{"formula": "Ag₂InSn", "sg": "#65", "xc": "DFT-PBE", "theoretical band gap [eV]": 0.00}
{"formula": "TiV₄Si₃", "sg": "#140", "case": "-2.4% biaxial strain in the (001) plane", "xc": "DFT-PBE", "theoretical band gap [eV]": 0.00}
{"formula": "GeSiO₄", "sg": "#65", "case": "-1% biaxial strain in the (001) plane", "xc": "DFT-PBEsol", "theoretical band gap [eV]": 3.04}
{"formula": "GeSi₇", "sg": "#160", "case": "+3% uniaxial strain along [0001]", "xc": "DFT-PBE", "theoretical band gap [eV]": 0.53}
{"formula": "antifluorite dilithium sulfide", "xc": "GW (G0W0@PBE)", "theoretical band gap [eV]": 5.10}
{"formula": "Ga₄PAs₂Sb", "sg": "#121", "xc": "DFT-HSE06", "theoretical band gap [eV]": 1.36}
{"formula": "CuGaCl4", "sg": "Cmmm", "case": "at 2 GPa", "xc": "DFT-HSE06", "theoretical band gap [eV]": 1.62}
{"formula": "BaSiSO₆", "sg": "#216", "xc": "DFT (LDA)", "theoretical band gap [eV]": 0.00}
{"formula": "Ga₂SeS", "case": "ultrathin sheet", "xc": "HSEsol", "theoretical band gap [eV]": 2.87}
{"formula": "GaAlN₂", "sg": "#156", "case": "+2% biaxial strain in the (0001) plane, other dimensions held", "xc": "DFT-PBE", "theoretical band gap [eV]": 2.64}
{"formula": "titanium(III) bromide", "case": "ultrathin sheet", "xc": "DFT-PBE", "theoretical band gap [eV]": 0.00}
{"formula": "CsCNS", "sg": "#62", "case": "+2.4% shear strain between [010] and [001]", "xc": "HSE06@PBE", "theoretical band gap [eV]": 5.37}